Calculated properties

compound & space group & method & volume [Å³/atom] \\
\hline
Cd$_2$Fe$_3$Si & R$\bar{3}$m, #166 & DFT-PBEsol & 13.8 \\
Cd$_2$MgSe$_3$ & P$\bar{3}$m1, #164 & PET-OMAD-S (machine-learned potential) & 21.7 \\